Task: estimate the B3LYP-D4/C-PCM result for the second transition state in the aqueous cleavage of the Ga-N bond of GaCl2(H2O)-NH2 (a cluster model of GaN) by HF (3 further explicit waters, etchant at 1 mol/L, a path on which the metal first binds the new group; at this point: Ga-N breaks and H transfer).
Answer: distance between the central Ga and the leaving N 2.847 Å and magnitude of the imaginary wavenumber 184 cm⁻¹